wolframite-type MgWO₄ [P2/c], substitutional rhenium on the tungsten site, 1 of 4 replaced
functional: OFR2
remark: doubtful: differences from other cells or methods may come from unequal k-meshes, smearings or other settings
maximum spin magnetic moment on a single atom: 0.682 Bohr magnetons

BaTiAs₂O₈ [C2/m], neutral antisite titanium on the arsenic sublattice, 36-atom supercell
functional: DFT (PBEsol)
M_tot per cell: 0.980 Bohr magnetons
maximum spin magnetic moment on a single atom: 0.105 Bohr magnetons

ScVSb, (001) film, about 13 Å thick (on the ordered crystal's own axes)
functional: N12
mean density of states in a window of roughly ±0.2 eV centred on E_F: 0.875 states/eV per atom

kermesite (Sb₂OS₂)
functional: BLYP+D3
electron effective mass: 0.42 m0

Ga₃Al₃As₄Sb₂ [P3m1], neutral antisite arsenic on the antimony sublattice (next to 3 Al and 1 Ga), 48-atom simulation cell, with respect to the elemental phases
functional: DFT-LDA
remark: doubtful: it includes the strain energy of another functional's geometry
energy of formation: -0.7 eV

MoMnIrSi [F-43m]
functional: DFT (PBEsol)
volume: 13 Å³/atom

Zr₂Co₂Al (010) surface [Immm], 15.6 Å thick film
functional: DFT (PBEsol)
mean density of states in a window of roughly ±0.2 eV centred on E_F: 0.871 states/eV per atom

In₂Al₈As₅Sb₅ [P1], substitutional germanium on the indium site (next to 3 As and 1 Sb), 1 of 4 replaced
functional: N12
computed width of the largest electronic gap close to E_F: 0.287 eV
computed occupied-unoccupied gap: 0.000 eV